DFT results

harmonic transition-state theory on RPBE//rev-vdW-DF2 run on the reaction Rh(CH2CHCH2)3* → Rh(CH2CHCH2)2(CH2CHCH)* + H* on Rh(211) precovered with 7.9 O per nm², 1.78 nm² cell (remark: may be too fast, as any rise to the separated fragments isn't counted; the reactant is unbound in this method, so this means little) finished: log10 kf(200 °C) in s⁻¹ = 9.0, log10 kf(300 °C) in s⁻¹ = 9.6, log10 kf(400 °C) in s⁻¹ = 10.1
DFT (r2SCAN) run on cubic GaAs [F-43m, no. 216], C substituting for Ga at the Ga core of an intrinsic (vacancy-type) Frank partial, Burgers vector 1/3⟨111⟩, line along ⟨110⟩, fault plane (111), lowest core structure found, one defect per 16.0 Å of line (remark: this method missed its lab check in Si; includes the potential of a charged line, which depends on the cell) finished: defect–dislocation binding energy at EF = EV + 0.09 eV, positive for attraction = 1.40 eV, defect–dislocation binding energy at EF = EV + 0.85 eV, positive for attraction = 2.57 eV
transition-state theory on RPBE//r2SCAN+rVV10 run on hydroxylated α-Al2O3(0001), with 15.3 bridging OH per nm², reaction O-H* + VOCl3 → O-VOCl2* + HCl (first ligand exchange), 1.37 nm² cell (remark: r2SCAN+rVV10 missed its lab check on barriers; a higher saddle may lie on the way; the saddle covers only a later part of the step) finished: log rate (base 10, s⁻¹ per free site) with the gas at 1 Torr as the initial state, at 400 °C = -4.3
transition-state theory on HSE06-D3(BJ)//r2SCAN+rVV10 run on otherwise H-covered GaN(000-1), reaction C2H5* + H* → C2H6(g) (recombinative desorption) at two neighbouring top atoms (N-C2H5 and N-H), H on three top atoms in four, 1.05 nm² cell (remark: r2SCAN+rVV10 missed its lab check on barriers; a spin crossing wasn't calculated; its electronic state is in doubt) finished: log10(k/s⁻¹) at 700 °C = -4.7, log10(k/s⁻¹) at 900 °C = -1.2, log10(k/s⁻¹) at 1100 °C = 1.3
RPBE on rescaled rev-vdW-DF2 geometries run on Ge_Ni in NiSi(010) (Ni/Si-terminated, site depth 3.3 Å), axes b < a < c (remark: the same calculation in rev-vdW-DF2 missed its lab check on pure metals) finished: Ge-for-Ni substitutional energy E_subst (reference states: pure solid Ge, pure ferromagnetic solid Ni) = 2.96 eV, E_segr from a like site at 5.0 Å depth to this site (negative if exothermic) = -0.10 eV
r2SCAN with half a core hole run on amorphous Ga-Zn mixed oxide with a molar Ga-to-Zn ratio of 5:1, O atom (neighbours Ga at 1.82 Å (which has 4 O), Ga at 1.88 Å (4 O), Zn at 1.99 Å (4 O)), defect-free, quenched sample 3, 1 eV broadening, energy scale calibrated to ZnO's measured peak (remark: not checked against measurements; a learned potential made the glass) finished: maximum cross-section σ_max of the 1st of 4 O K-edge absorption peaks = 1.33 Mb, X-ray absorption cross-section σ at the 2nd of 4 O K-edge peaks = 1.23 Mb, absolute height of the 3rd of 4 oxygen K-edge absorption peaks = 0.60 Mb, O K-edge XAS intensity at the top of peak 4 of 4 (as a cross section) = 0.52 Mb
DFT (r2SCAN) run on amorphous InGaZnO_x (In/Ga/Zn molar ratio 3/1/2), O atom (neighbours Ga at 1.85 Å (which has 4 O), Zn at 2.00 Å (3 O), In at 2.05 Å (5 O), Zn at 2.42 Å (6 O); 2.78 Å from the defect) at an O vacancy (charge 0; the missing O was bonded to 1 In and 2 Zn; nearest metals Zn at 1.7 Å, Zn at 1.8 Å, In at 1.8 Å, In at 3.2 Å and Ga at 3.5 Å) (remark: not checked against measurements; a learned potential made the glass; with the core hole its sign may differ) finished: initial-state O 1s core-level shift (CLS) from the mean O binding energy in the defect-free film = 0.32 eV, initial-state O 1s core-level shift (CLS) from the same atom's binding energy in the pristine structure = 0.18 eV
rev-vdW-DF2 run on pristine (10-10) surface of wurtzite ZnO, ordered monolayer of the thiol C6H6S (R-SH → RS* + H*, R = phenyl, H* on a surface anion), 3.98 molecules per nm², 2 per cell (remark: not checked against measurements) finished: per-molecule reaction energy ΔEr (from the uncoated surface and gaseous reactant, ΔEr < 0 favorable) = -2.13 eV, reaction energy per unit area relative to the uncoated surface and gas-phase molecules (negative = favorable) = -8.5 eV/nm²
DFT (PBEsol) run on cubic W [Im-3m, no. 229], gold replacing tungsten at the pure screw (1/2)⟨111⟩ dislocation, Burgers vector 1/2⟨111⟩, line along ⟨111⟩, one defect per 8.2 Å of line finished: dNN(Au) at the dislocation core = 2.70 angstrom, Löwdin Q(Au), core site = 0.65 e, distance of the lowest-energy site from the dislocation core centre = 1.5 angstrom, percentage excess in Voronoi volume at its preferred site in the pristine core = 3.4 %
PBE0-D3(BJ) on r2SCAN+rVV10 geometries run on MgSiO3 with an amorphous structure, reaction Si-O + H2 → Si-H + H-O of one molecule with one Si-O bond, at one 1.62 Å bond picked for a low product, with the attacked Si bonded to 4 O, and the leaving O to 1 Si and 2 Mg at angles of 91° and 170° to the bond (remark: barely checked against measurements; a learned potential made the glass; other bonds change too; probably about 0.2 eV too low, to judge by coupled cluster on molecules; the search is unsure in glasses with a metal) finished: E(TS) − E(free molecule) − E(empty glass) = 2.52 eV
rev-vdW-DF2 run on reaction MoH2(Cp)* → MoH(Cp)* + H* on Mo/Si-terminated tetragonal MoSi2(110) finished: Mo-H bond length in the transition state (breaking bond) = 2.97 angstrom, ν_imag of the transition state (magnitude, slab frozen) = 394 cm^-1, total net Bader charge of the adsorbed species in the TS geometry = -0.59 e, zero-point energy correction to the forward activation energy = -0.04 eV
rev-vdW-DF2 run on CH2CCHNCH2 adsorbed on Al/Cu-terminated θ-CuAl2(101) (remark: this method missed its lab check) finished: adsorption energy ΔE_ads (exothermic negative) = -2.70 eV, formation energy taking CH4(g), NH3(g) and H2(g) as reference states = 4.84 eV
r2SCAN+rVV10//rev-vdW-DF2 run on reaction 13/2 [AlH(CH3)2]2(g) + [NiCl2]2(g) → Ni2Al3(s) + 6 Al(CH3)3(g) + 4 Al(CH3)2Cl(g) + 13/2 H2(g) (remark: this method missed its lab check, putting depositions too far uphill) finished: ΔEel for the reaction = -4.32 eV, reaction Gibbs energy at 200 °C with all gaseous species at partial pressures of 1 bar = -10.59 eV, reaction Gibbs energy at 300 °C with all gaseous species at partial pressures of 1 bar = -11.78 eV, reaction Gibbs energy at 400 °C with all gaseous species at partial pressures of 1 bar = -12.98 eV
HSE06 on r2SCAN geometries run on amorphous Ga-Zn oxide (Ga:Zn = 1:2), O atom (bonded to 3 Zn; 3.69 Å from the defect) at interstitial H (charge -1; as a hydroxyl; nearest metals Zn at 2.5 Å, Ga at 2.5 Å, Zn at 2.6 Å, Zn at 2.7 Å and Zn at 3.0 Å) (remark: such values missed their lab check; a learned potential made the glass; metals trap two of the electrons, and in HSE06 such forms are almost never as stable as charge +1; includes a lasting rearrangement of the glass) finished: C_Q (e²qQ/h) of ¹⁷O = 5.26 MHz
r2SCAN+rVV10 run on amorphous Na2Si2O5, one H2 molecule, at one cell's bottleneck, in a ring of 3 Na, 3 Si and 6 O atoms, centred 0.63 Å from the nearest atom of the undisturbed glass, closest contact H to O 1.94 Å, at the transition state (remark: a learned potential made the glass; bonds of the glass change; the top is approximate, as no saddle converged) finished: Bader charge q_mol of the molecule = -0.02 e, molecular bond length = 0.751 angstrom, maximum host-atom displacement = 1.89 angstrom, strain energy E_strain of the host glass = 0.65 eV
LAK on r2SCAN geometries run on amorphous InGaZnO_x (In/Ga/Zn molar ratio 3/1/1), O atom (neighbours Ga at 1.87 Å (which has 4 O), In at 2.19 Å (5 O), In at 2.26 Å (3 O), In at 2.29 Å (6 O); 2.47 Å from the defect) at an O vacancy with one H 2.7 Å away (charge -1; as H on metal; the missing O was bonded to 2 In and 1 Ga; the metals nearest to the vacant site are In at 1.5 Å, Ga at 1.7 Å, In at 2.9 Å, Zn at 3.2 Å and In at 3.3 Å) (remark: such values missed their lab check; a learned potential made the glass; metals trap two of the electrons, and in HSE06 such forms are almost never as stable as charge +1; includes a lasting rearrangement of the glass) finished: C_Q (e²qQ/h) of ¹⁷O = 2.54 MHz, ηQ = 0.33
transition-state theory on PBE0-D3(BJ) run on gas-phase reaction Rh(iPr-amd)(CO)2 + NH3 → Rh(NH2)(CO)2 + HiPr-amd, iPr-amd: N,N'-diisopropylacetamidinato (remark: not checked against measurements; the saddle lies below the separated products; the barrier from the reactants' complex may be much higher) finished: decadic logarithm of the rate per molecule (s⁻¹) at T = 300 °C with 100 Pa of the co-reactant = -2.7, decadic logarithm of the rate per molecule (s⁻¹) at T = 400 °C with 100 Pa of the co-reactant = -0.8
r2SCAN+rVV10 run on a free-standing (100) film of 6 cation layers cut from β (C2/m) Ga2O3, indexed on a 12.2 × 3.0 × 5.8 Å cell, 2×1 cell, bare, doped with 1 Sc for Ga per 35 Å² cell, dopants in the middle layers (remark: not checked against measurements) finished: solution energy (taking up bixbyite Sc2O3 and giving off β-Ga2O3) = 0.336 eV per Sc, magnitude of the dopant-induced change in the vacuum potential step across the slab = 0.16 eV
DFT (r2SCAN) run on cubic BAs [F-43m, no. 216], B-site Fe in the core of the 90° B-core Shockley partial, Burgers vector 1/6⟨112⟩, line along ⟨110⟩, glide plane (111), core structure: glide set, with the double-period reconstruction, one defect per 13.5 Å of line finished: Fe nearest-neighbour distance at the dislocation core (q = 0) = 2.26 angstrom, q_Löwdin(Fe) at the dislocation core, defect charge q = 0 = 0.79 e, Hirshfeld-projected atomic moment of iron at the dislocation core for defect charge 0 = 2.64 μB, separation between the most favourable binding site and the centre of the dislocation core in charge state 0 = 2.5 angstrom, Voronoi excess volume, before segregation, of its most favourable core site at charge 0 = 7.9 %
r2SCAN-D4/SMD//B3LYP-D4 run on the aqueous cleavage of the Zr-O bond of Zr(OSiH3)2(OH)-OSiH3 (a cluster model of a silicate of Zr) by OH⁻, 3 further explicit waters, etchant at 1 mol/L, hydrolysis (remark: this method missed its lab check; the change with temperature is unreliable; the vibrations don't confirm a saddle; the metal has fewer neighbors than in many solids, so may react far more easily than its film; the metal may hold too few waters; ωB97M-V's barriers on metals are below measured ones; forms with a further bridge, which can be much lower, were left out) finished: log₁₀(k_TST/s⁻¹) per bond (80 °C, [etchant] = 1 M) = 5.1
DFT (r2SCAN) run on zinc-blende GaP [F-43m], Os on Ga's site, net spin 1 μB at charge 0 and 2 μB at charge -1 (remark: the spin is unsure) finished: configuration-coordinate difference ΔQ between the q = 0 and q = -1 equilibrium geometries = 1.97 amu^½ Å, ΔR_max between charge states 0 and -1 = 0.09 angstrom
ωB97M-V/SMD//B3LYP-D4 run on NH3-assisted oxidation by H2O2 in water of the Si-Ge bond in a SiH3-GeH3 cluster representing SiGe, 3 further explicit waters, etchant at 1 mol/L, its parts already together, multistep oxidation (remark: this method missed its lab check) finished: electronic energy change on forming the reactant complex from the isolated reactants = -22.4 kJ mol⁻¹, ΔE‡_el (separated reactants → TS1, Si-O bond formation) = 0.0 kJ mol⁻¹, electronic energy of the adduct intermediate relative to the separated reactants = -9.2 kJ mol⁻¹, TS2 electronic energy relative to separated reactants (Ge-O forms, Si-Ge breaks, O-O breaks, H transfer) = 27.0 kJ mol⁻¹, ΔE_elec of the product complex vs. separated reactants = -455.3 kJ mol⁻¹
r2SCAN+rVV10 run on P42/nmc tetragonal HfO2, Lu on 6.25% of cation sites, compensating O vacancies on 1.56% of O sites, clamped to the polar phase's (111) plane at +2% biaxial strain, in its own lowest orientation, one quasi-random Hf30Lu2O63 cell (remark: this method missed its lab check; the tetragonal cell is distorted, and is tetragonal only on average) finished: energy difference from the polar Pca2_1 film, E − E_film(Pca2_1) = 19.3 meV per formula unit
r2SCAN+rVV10 run on 2D NbOF2 (monolayer, NbOI2 prototype), uniform polarization reversal at fixed lattice, s is the path length over all atoms (remark: not checked against measurements) finished: energy relative to the start at s = 0.77 Å = 0.1 meV per 8-atom cell, energy relative to the start at s = 0.86 Å = 0.1 meV per 8-atom cell, energy relative to the start at s = 0.94 Å = 0.0 meV per 8-atom cell
r2SCAN+rVV10//rev-vdW-DF2 run on sublimation Ho(O2CtBu)3(s) → Ho(O2CtBu)3(g), chain structure, space group P63/m, an ordered model of a disordered crystal (remark: the same calculation in rev-vdW-DF2 missed its lab check on differences between like compounds; the volume may be wrong, to judge by measurements) finished: electronic sublimation energy (no vibrational corrections) = 276.5 kJ mol⁻¹, subl. enthalpy (298 K) = 270.2 kJ mol⁻¹
harmonic transition-state theory on optB88-vdW//rev-vdW-DF2 run on the reaction SiH3OCH(CH2N(CH3)2)(CH3)* → SiH2OCH(CH2N(CH3)2)(CH3)* + H* on Ni(111) (remark: the same calculation in rev-vdW-DF2 missed its lab check on barriers; the path may rise further; it probably has a faster way to split; only an estimate, as no saddle converged) finished: log10 kf(200 °C) in s⁻¹ = 9.7, log10 kf(300 °C) in s⁻¹ = 10.1, log10 kf(400 °C) in s⁻¹ = 10.4, log10 of the reverse rate coefficient in s⁻¹ per surface site at 300 °C, for unit coverages of the reacting species = -3.1, log10 of the reactive sticking coefficient at 300 °C = 0.0
DFT (PBEsol) run on wurtzite GaN co-doped with Ca (8.33% of cation sites) and Ti (8.33% of cation sites), (0001) film at 0% biaxial strain, one quasi-random Ga40Ca4Ti4N48 cell (remark: not checked against measurements) finished: ε⊥^S (static, E ⊥ c) = 11.37, static dielectric tensor component ε33 at fixed strain = 13.94
rev-vdW-DF2//r2SCAN+rVV10 run on initially bare ZrN(100), after adsorbing 14.3 F per nm², reaction F(g) → F(surface), 0.84 nm² cell (remark: not checked against measurements; a rebuilt layer, which a real surface needn't reach; the slab may be too thin) finished: average reaction energy from zero to this coverage = -5.56 eV
r2SCAN on HSE06 geometries run on monoclinic ZrO2 [P21/c, no. 14], substitutional chlorine on the oxygen site complexed with substitutional niobium on the zirconium site, charge +1, spin 1/2, on the O site with 3 Zr at a mean 2.09 Å, about C1 symmetry, nucleus: Zr with 7 O at 2.04 to 2.26 Å, 3.35 Å from the atom with the most spin (remark: not checked against measurements) finished: quadrupole interaction constant eQV_zz/h for zirconium-91 = -28.3 MHz
r2SCAN+rVV10 run on polar orthorhombic (Pca21) Hf0.5Zr0.5O2 with La on 9.38% of the cation sites and V on 9.38% of the cation sites, stress-free, one quasi-random Hf13Zr13La3V3O64 cell (remark: the polar phase is strongly distorted) finished: effective coordination number around V = 4.4, average bond distance of V to its bonded neighbors = 1.804 angstrom, effective coordination number around O = 2.9, average bond distance of O to its bonded neighbors = 2.078 angstrom
rev-vdW-DF2 run on HN(CH3)2(ads) on Pt(111) finished: ΔZPVE on adsorption = 0.08 eV, net Bader charge of the adsorbate = 0.29 e, adsorption-induced work function shift Δφ for a surface area of 1.29 nm² per adsorbate = -1.08 eV, highest unscaled harmonic adsorbate frequency ω_max = 3304 cm^-1
PBEsol ΔSCF on r2SCAN geometries run on Cu2O [Pn-3m], Mg on Cu's site next to a vacancy of O, charge -1, atom: Mg with 4 O at 1.90 to 2.06 Å, part of the defect (remark: such values missed their lab check, which had only other elements; the frozen core may make Mg's shifts 10 to 20% too large) finished: Mg 2p core-level binding energy shift relative to substitutional Mg on the Cu site in charge state +1 = -1.81 eV